First-principles data

We ran HSE on PbSnSeTe (R3m, No. 160) (-3.6% biaxial strain in the (0001) plane, other dimensions held) and found that its theoretical Eg is 0.00 eV. Experimentally, ScC (Fm-3m) has a band gap of 0 eV (a metal, no gap). We ran r²SCAN on rock-salt ScC and found that its theoretical Eg is 0.00 eV.